Computed values

When Al5N3PSb in No. 160 is calculated with DFT (PBEsol), the E_f is -0.76 eV atom⁻¹. We ran WC on the rubidium lithium chromium hydride Rb2LiCrH6 in No. 164 and found that its E_f is -0.22 eV atom⁻¹. We ran r2SCAN+D3(BJ) on Mo3VS7Se in No. 156 and found that its E_f is -1.03 eV atom⁻¹. When the Nb-Rh-Co-Cu compound NbRhCoCu in No. 216 is calculated with r2SCAN-L, the E_f is -0.16 eV atom⁻¹. When the vanadium cobalt silicide V6CoSi7 in No. 123 is calculated with PET-OMat-S (machine-learned potential), the E_f is -0.29 eV atom⁻¹. When the Ir-Ni-Cu compound IrNiCu2 in No. 12 is calculated with r2SCAN meta-GGA, the E_f is 0.06 eV atom⁻¹. When the silver antimonide Ag3Sb2 in No. 72 is calculated with r2SCAN meta-GGA, the E_f is 0.13 eV atom⁻¹. When the zinc tin arsenide ZnSnAs2 in No. 8 is calculated with HSE06 hybrid DFT (remark: doubtful: it includes the strain energy of another functional's geometry), the E_f is -0.23 eV atom⁻¹. Experiment gives ZnSnAs2 (I-42d) a formation enthalpy of -58.6 kJ/mol. When LiYbSi in P-6m2 is calculated with MACE-MPA-0 (machine-learned potential), the E_f is -0.34 eV atom⁻¹. When the zirconium palladium silicide ZrPd2Si3 in No. 139 is calculated with DFT (PBEsol), the E_f is -0.68 eV atom⁻¹. When the indium gallium arsenide In4GaAs5 in No. 82 is calculated with WC (remark: doubtful: it includes the strain energy of another functional's geometry), the E_f is -0.21 eV atom⁻¹. We ran vdW-DF2 on the magnesium vanadium oxide MgVO3 in No. 63 (remark: doubtful: it includes the strain energy of another functional's geometry) and found that its E_f is -2.89 eV atom⁻¹. When Ag2PbC2O6 in No. 147 is calculated with rev-vdW-DF2, the E_f is -1.07 eV atom⁻¹. We ran r2SCAN+SOC on Sn4SeS5Te2 in No. 1 (remark: doubtful: it includes the strain energy of another functional's geometry) and found that its E_f is -0.35 eV atom⁻¹. When Ru2BC in No. 187 is calculated with DFT (PBEsol), the E_f is 0.07 eV atom⁻¹. We ran RPA@r2SCAN on the Y-Zn-Ga compound YZnGa in No. 194 (remark: doubtful: it includes the strain energy of another functional's geometry) and found that its E_f is -0.63 eV atom⁻¹.